DFT results

At the HSE level, Sr₄Ag₄Te₃SBr₄ in I4mm (remark: doubtful: the cell and its end members may not have kept one structure) shows a mixing enthalpy with respect to P4/nmm SrAgTeBr and P4/nmm SrAgSBr of 6.154 meV/atom.